1. amorphous Ga-Zn mixed oxide with a molar Ga-to-Zn ratio of 5:1, H atom (neighbours Ga at 1.58 Å (which has 3 O), Ga at 1.76 Å (4 O); nearest O at 2.29 and 2.45 Å) at an O vacancy with one H 4.0 Å away (charge +1; as H on metal; the missing O was bonded to 3 Ga; the metals nearest to the vacant site are Ga at 1.7 Å, Ga at 2.1 Å, Ga at 2.4 Å, Ga at 3.0 Å and Ga at 3.4 Å): r²SCAN (remark: such values missed their lab check, which had only other elements; a learned potential made the glass; includes a lasting rearrangement of the glass) quadrupole coupling C_Q of ²H 0.105 MHz, field-gradient asymmetry η 0.14
2. amorphous In-Zn mixed oxide with a molar In-to-Zn ratio of 2:1, H atom (of a hydroxyl; nearest O at 0.990 and 1.83 Å; its O has In at 2.16 Å (which has 6 O), In at 2.17 Å (5 O), In at 2.33 Å (5 O)) at interstitial H (charge +1; as a hydroxyl; nearest metals In at 2.6 Å, In at 2.6 Å, In at 2.7 Å, Zn at 2.8 Å and Zn at 2.9 Å): HSE06 on r2SCAN geometries (remark: such values missed their lab check, which had only other elements; a learned potential made the glass) quadrupole coupling C_Q of ²H 0.223 MHz, field-gradient asymmetry η 0.03
3. amorphous InGaZnO4 of low density (5.24 g/cm³), H atom (of a hydroxyl; nearest O at 0.968 and 2.22 Å; its O has Ga at 1.94 Å (which has 5 O), In at 2.31 Å (6 O)) at interstitial H (charge +1; as a hydroxyl; nearest metals Ga at 2.4 Å, Ga at 2.6 Å, In at 2.8 Å, In at 3.1 Å and Zn at 3.3 Å): HSE06 on r2SCAN geometries (remark: such values missed their lab check, which had only other elements; a learned potential made the glass; includes a lasting rearrangement of the glass) quadrupole coupling C_Q of ²H 0.296 MHz, field-gradient asymmetry η 0.06
4. amorphous In-Zn mixed oxide with a molar In-to-Zn ratio of 5:1, H atom (of a hydroxyl; nearest O at 1.048 and 1.36 Å; its O has Zn at 1.97 Å (which has 3 O), In at 2.13 Å (6 O), In at 2.36 Å (6 O)) at interstitial H (charge -1; as a hydroxyl; nearest metals Zn at 2.4 Å, In at 2.6 Å, In at 2.6 Å, In at 2.7 Å and In at 2.9 Å): LAK on r2SCAN geometries (remark: such values missed their lab check, which had only other elements; a learned potential made the glass; metals trap two of the electrons, and in HSE06 such forms are almost never as stable as charge +1; includes a lasting rearrangement of the glass) quadrupole coupling C_Q of ²H 0.096 MHz, field-gradient asymmetry η 0.16
5. amorphous In-Ga-Zn oxide (In:Ga:Zn = 1:2:1), H atom (of a hydroxyl; nearest O at 1.002 and 1.64 Å; its O has Ga at 1.84 Å (which has 4 O), In at 2.11 Å (6 O)) at an O vacancy holding two H (charge +2; as one H on metal and a hydroxyl; the missing O was bonded to 1 In, 1 Ga and 1 Zn; nearest metals Zn at 1.9 Å, Ga at 2.1 Å, In at 2.9 Å, Ga at 3.3 Å and Ga at 3.3 Å): r²SCAN (remark: such values missed their lab check, which had only other elements; a learned potential made the glass) quadrupole coupling C_Q of ²H 0.185 MHz, field-gradient asymmetry η 0.13
6. amorphous In-Zn mixed oxide with a molar In-to-Zn ratio of 1:1, H atom (neighbours In at 1.76 Å (which has 4 O), In at 2.44 Å (5 O); nearest O at 2.39 and 2.53 Å) at an O vacancy with one H 4.2 Å away (charge +1; as H on metal; the missing O was bonded to 3 In and 1 Zn; the metals nearest to the vacant site are In at 2.0 Å, In at 2.3 Å, In at 2.5 Å, Zn at 2.6 Å and Zn at 2.6 Å): r²SCAN (remark: such values missed their lab check, which had only other elements; a learned potential made the glass) quadrupole coupling C_Q of ²H 0.058 MHz, field-gradient asymmetry η 0.06
7. non-crystalline In–Ga–Zn oxide with [In]:[Ga]:[Zn] = 1:4:1, H atom (of a hydroxyl; nearest O at 0.974 and 2.11 Å; its O has Ga at 2.02 Å (which has 5 O), Zn at 2.04 Å (3 O), In at 2.29 Å (6 O)) at interstitial H (charge -1; as a hydroxyl; nearest metals Zn at 2.3 Å, Ga at 2.3 Å, In at 2.5 Å, Ga at 2.8 Å and Ga at 3.0 Å): LAK on r2SCAN geometries (remark: such values missed their lab check, which had only other elements; a learned potential made the glass; metals trap two of the electrons, and in HSE06 such forms are almost never as stable as charge +1) quadrupole coupling C_Q of ²H 0.273 MHz, field-gradient asymmetry η 0.03
8. amorphous Ga-Zn mixed oxide with a molar Ga-to-Zn ratio of 1:5, H atom (of a hydroxyl; nearest O at 0.984 and 1.88 Å; its O has Zn at 1.97 Å (which has 4 O), Zn at 2.06 Å (3 O), Zn at 2.36 Å (5 O)) at interstitial H (charge -1; as a hydroxyl; nearest metals Zn at 2.5 Å, Zn at 2.6 Å, Zn at 2.7 Å, Zn at 2.8 Å and Zn at 2.9 Å): r²SCAN (remark: such values missed their lab check, which had only other elements; a learned potential made the glass; metals trap two of the electrons, and in HSE06 such forms are almost never as stable as charge +1; includes a lasting rearrangement of the glass) quadrupole coupling C_Q of ²H 0.238 MHz, field-gradient asymmetry η 0.05
9. amorphous Ga-Zn mixed oxide with a molar Ga-to-Zn ratio of 2:1, H atom (of a hydroxyl; nearest O at 0.972 and 2.18 Å; its O has Ga at 1.88 Å (which has 5 O), Zn at 2.01 Å (5 O)) at interstitial H (charge -1; as a hydroxyl; nearest metals Ga at 2.4 Å, Zn at 2.5 Å, Zn at 2.7 Å, Ga at 3.2 Å and Ga at 3.2 Å): r²SCAN (remark: such values missed their lab check, which had only other elements; a learned potential made the glass; metals trap two of the electrons) quadrupole coupling C_Q of ²H 0.274 MHz, field-gradient asymmetry η 0.06
10. non-crystalline In–Ga–Zn oxide with [In]:[Ga]:[Zn] = 2:1:3, H atom (neighbours Zn at 1.75 Å (which has 3 O), In at 2.12 Å (5 O), Zn at 2.15 Å (4 O); nearest O at 2.75 and 2.92 Å) at an O vacancy holding one H (charge -1; as H on metal; the missing O was bonded to 1 In and 3 Zn; nearest metals Zn at 2.0 Å, Zn at 2.2 Å, In at 2.2 Å, Zn at 2.4 Å and Zn at 3.2 Å): LAK on r2SCAN geometries (remark: such values missed their lab check, which had only other elements; a learned potential made the glass; it may ionize in a larger cell; metals trap two of the electrons, and in HSE06 such forms are almost never as stable as charge +1) quadrupole coupling C_Q of ²H 0.034 MHz, field-gradient asymmetry η 0.73
11. a-In$_2$O$_3$, H atom (neighbours In at 2.11 Å (which has 6 O), In at 2.20 Å (5 O), In at 2.40 Å (5 O); nearest O at 2.44 and 2.61 Å) at interstitial H (charge -1; as H on metal; nearest metals In at 2.1 Å, In at 2.2 Å, In at 2.4 Å, In at 2.5 Å and In at 3.2 Å): r²SCAN (remark: such values missed their lab check, which had only other elements; a learned potential made the glass; usually not the lowest form at this charge; includes a lasting rearrangement of the glass) quadrupole coupling C_Q of ²H -0.019 MHz, field-gradient asymmetry η 0.20
12. non-crystalline In–Ga–Zn oxide with [In]:[Ga]:[Zn] = 3:2:1, H atom (neighbours Ga at 1.61 Å (which has 3 O), In at 2.07 Å (4 O); nearest O at 2.50 and 2.54 Å) at an O vacancy holding two H (charge 0; as two H on metals; the missing O was bonded to 1 In, 1 Ga and 1 Zn; nearest metals Ga at 1.8 Å, Zn at 1.9 Å, In at 2.2 Å, Ga at 3.2 Å and Ga at 3.5 Å): HSE06 on r2SCAN geometries (remark: such values missed their lab check, which had only other elements; a learned potential made the glass) quadrupole coupling C_Q of ²H 0.070 MHz, field-gradient asymmetry η 0.24
13. non-crystalline In–Ga–Zn oxide with [In]:[Ga]:[Zn] = 3:1:1, H atom (of a hydroxyl; nearest O at 1.023 and 1.45 Å; its O has Ga at 1.88 Å (which has 4 O), Zn at 2.15 Å (5 O), In at 2.32 Å (6 O)) at interstitial H (charge +1; as a hydroxyl; nearest metals In at 2.5 Å, Ga at 2.6 Å, Zn at 2.6 Å, In at 2.6 Å and In at 2.7 Å): r²SCAN (remark: such values missed their lab check, which had only other elements; a learned potential made the glass) quadrupole coupling C_Q of ²H 0.141 MHz, field-gradient asymmetry η 0.04
14. non-crystalline In–Ga–Zn oxide with [In]:[Ga]:[Zn] = 2:1:2, H atom (neighbours Zn at 1.70 Å (which has 3 O), Zn at 1.75 Å (3 O); nearest O at 2.68 and 3.06 Å) at an O vacancy holding one H (charge +1; as H on metal; the missing O was bonded to 1 In and 3 Zn; nearest metals Zn at 1.9 Å, Zn at 2.3 Å, Zn at 2.5 Å, In at 2.8 Å and Zn at 3.8 Å): HSE06 on r2SCAN geometries (remark: such values missed their lab check, which had only other elements; a learned potential made the glass) quadrupole coupling C_Q of ²H -0.038 MHz, field-gradient asymmetry η 0.48
15. non-crystalline In–Ga–Zn oxide with [In]:[Ga]:[Zn] = 2:3:1, H atom (neighbours In at 1.74 Å (which has 4 O); nearest O at 2.67 and 2.84 Å) at interstitial H (charge -1; as H on metal; nearest metals In at 1.7 Å, Zn at 2.7 Å, Zn at 2.9 Å, Ga at 3.3 Å and Ga at 3.8 Å): r²SCAN (remark: such values missed their lab check, which had only other elements; a learned potential made the glass; usually not the lowest form at this charge; includes a lasting rearrangement of the glass) quadrupole coupling C_Q of ²H 0.058 MHz, field-gradient asymmetry η 0.13
16. amorphous Ga-Zn mixed oxide with a molar Ga-to-Zn ratio of 1:2, H atom (neighbours Ga at 1.66 Å (which has 4 O), Zn at 1.68 Å (3 O); nearest O at 2.56 and 2.59 Å) at interstitial H (charge -1; as H on metal; nearest metals Ga at 1.7 Å, Zn at 1.7 Å, Ga at 2.6 Å, Zn at 2.9 Å and Zn at 3.3 Å): r²SCAN (remark: such values missed their lab check, which had only other elements; a learned potential made the glass; usually not the lowest form at this charge) quadrupole coupling C_Q of ²H 0.075 MHz, field-gradient asymmetry η 0.38